First-principles data

compound  system  theory  remark  result
a free-standing (111) film of 5 cation layers cut from cubic (Fm-3m) HfO2  at -1.5% biaxial strain, bare, held to its symmetry  LDA on r²SCAN+rVV10 geometries  not checked against measurements; keeps its phase only while its symmetry is held  E_surf (mean of both faces, relative to the equally strained crystal) 1.16 J m⁻²; total energy referenced to the zero-strain bulk monoclinic phase (space group P21/c) 475.2 meV per cation; vacuum-level difference ΔE_vac between the two sides (absolute value) 0.00 eV
m-Hf0.5Zr0.5O2 (111) slab in vacuum (P21/c, 5 cation layers)  Hf and Zr in alternate planes, at -1.5% biaxial strain, bare  LDA on r²SCAN+rVV10 geometries  not checked against measurements  E_surf (mean of both faces, relative to the equally strained crystal) 1.53 J m⁻²; total energy referenced to the zero-strain bulk monoclinic phase (space group P21/c) 454.4 meV per cation; energy of the equally strained parent crystal relative to the unstrained bulk monoclinic (P21/c) phase 0.3 meV per cation; vacuum-level difference ΔE_vac between the two sides (absolute value) 0.03 eV
isolated slab with 5 metal-atom layers built from bulk P42/nmc ZrO2 in the (101) orientation  indexed on a 3.6 × 3.6 × 5.2 Å cell, with 1 × (O added as a peroxide) on each face per 45 Å² cell  LDA on r²SCAN+rVV10 geometries  not checked against measurements  E_surf (mean of both faces, relative to the crystal and free O2 at 0 K) 1.25 J m⁻²; excess energy over the bulk monoclinic (P21/c) polymorph and free O2 molecules at 0 K 410.5 meV per cation; E_rel of the parent crystal (reference: bulk monoclinic P21/c) 54.7 meV per cation; oxygen adsorption energy E_ads per adatom in the peroxo configuration, with respect to the clean film and O2 (exothermic if negative) -0.446 eV; vacuum-level difference ΔE_vac between the two sides (absolute value) 0.00 eV